Calculated properties

formula  symmetry  case  method  result
Sn3TaS8  P-3m1  wavelength: 633, thickness: 200  DFT (PBEsol)  contrast of the reflectance between polarisations at 633 nm 12 points
K3AuC14  No. 3  wavelength: 633, thickness: 10  DFT (PBEsol)  contrast of the reflectance between polarisations at 633 nm 16 points; redness a* less yellowness b* 14
Na2Pt2B  P4/mbm  wavelength: 633, thickness: 10  DFT (PBEsol)  contrast of the reflectance between polarisations at 633 nm 21 points
Sr2Ti2O5  P42/mmc  wavelength: 633, thickness: 10  r2SCAN meta-GGA  contrast of the reflectance between polarisations at 633 nm 5 points; mean absorption of a small sphere in water from 400 to 700 nm 3.7 μm² per μm³; mean absorption of a small sphere in water from 700 to 1350 nm 27.2 μm² per μm³; mean ε2 of the transitions between bands from 800 to 2500 nm 0.7
CaPd2Si2  No. 139  -  r2SCAN meta-GGA  contrast of the reflectance between polarisations at 633 nm 12 points; ratio of the second-greatest to the greatest of the three principal plasma energies 0.94; mean ε2 of the transitions between bands from 800 to 2500 nm 31.1; mean absorption of a small sphere in water from 700 to 1350 nm 5.4 μm² per μm³; mean absorption of a small sphere in water from 400 to 700 nm 32.4 μm² per μm³
Sr2C7P  P-1  wavelength: 633, thickness: 10  r2SCAN meta-GGA  contrast of the reflectance between polarisations at 633 nm 11 points
CaMg3B4  No. 187  wavelength: 633, thickness: 10  DFT (PBEsol)  contrast of the reflectance between polarisations at 633 nm 9 points
Cu14ZnB22O33  No. 8  wavelength: 633, thickness: 10  r2SCAN meta-GGA  contrast of the reflectance between polarisations at 633 nm 15 points; mean absorption of a small sphere in water from 400 to 700 nm 37.0 μm² per μm³; mean absorption of a small sphere in water from 700 to 1350 nm 26.7 μm² per μm³; mean ε2 of the transitions between bands from 800 to 2500 nm 5.1
Ra3Au  No. 71  wavelength: 633, thickness: 10  r2SCAN meta-GGA  contrast of the reflectance between polarisations at 633 nm 4 points
HfTa15O35  No. 38  wavelength: 633, thickness: 10  DFT (PBEsol)  contrast of the reflectance between polarisations at 633 nm 17 points; mean absorption of a small sphere in water from 400 to 700 nm 7.3 μm² per μm³; mean absorption of a small sphere in water from 700 to 1350 nm 27.6 μm² per μm³; mean ε2 of the transitions between bands from 800 to 2500 nm 1.5
LuPtSi  No. 187  wavelength: 633, thickness: 10  DFT (PBEsol)  contrast of the reflectance between polarisations at 633 nm 15 points
Sr4NiAu  No. 26  wavelength: 633, thickness: 10  DFT (PBEsol)  contrast of the reflectance between polarisations at 633 nm 6 points; mean absorption of a small sphere in water from 400 to 700 nm 40.6 μm² per μm³; mean absorption of a small sphere in water from 700 to 1350 nm 8.0 μm² per μm³; mean ε2 of the transitions between bands from 800 to 2500 nm 29.5